Formula  Space group  Case  lab value  Theory  Remark  Result
tetragonal Co₃Rh₅  #123  -  -  PBEsol  -  total magnetic moment per atom 0.62 μB per atom
orthorhombic TiSn₂  #70  -  -  PET-OMat-S (machine-learned potential)  -  bulk modulus 64 GPa
hexagonal HgScAu  #194  -  -  HSE06  -  formation energy per atom -0.61 eV atom⁻¹
hexagonal LaYNi₄Ga₂  #187  +3.6% biaxial strain in the (0001) plane, other dimensions held  -  TPSS  -  density of states within about 0.2 eV of the Fermi energy 0.697 states/eV per atom
monoclinic Li₃VO₄  #12  -  -  MACE-MPA-0+D3(BJ) (machine-learned potential)  -  G_Hill 76.30 GPa; Young's modulus E in the Hill approximation 187.3 GPa; ν_VRH 0.228; aggregate compressional wave velocity V_P 8.083 km s⁻¹; transverse sound velocity v_t of the polycrystalline aggregate 4.801 km s⁻¹; Debye temperature Θ_D from the average sound velocity 775.1 K
rhombohedral CuAlS₂  #166  -  CuAlS2 (chalcopyrite, I-42d): band gap = 3.49 eV  r2SCAN  -  calculated band-gap energy 1.79 eV
triclinic C₁₀H₂₄Cu₂N₄O₈  #2  at 4 GPa  -  LDA+U  not the ground state  maximum local spin moment 0.606 Bohr magnetons
monoclinic ZnGaSiN₃  #9  -  -  PBEsol  -  calculated band-gap energy 2.81 eV